Calculated properties

crystal  space group  case  method  result
Ag11CuSn4  Amm2  +1.6% biaxial strain in the (001) plane  PET-OMat-S (machine-learned potential)  cell volume per atom 19.3 Å3/atom
Cs4SnS4  P-43m  (001) plane strained biaxially by +2.4%  PET-OMat-S (machine-learned potential)  cell volume per atom 41.5 Å3/atom
Al3B5N8  Amm2  -  r2SCAN+rVV10  effective mass of electrons 0.52 m₀
Fe5Ni  Cmmm  +1% [100] uniaxial strain, lateral dimensions fixed  EAM (force field)  energy difference ΔE with respect to the unstrained lattice 1.075 meV/atom; applied uniaxial stress (σ > 0 for tension) 3.009 GPa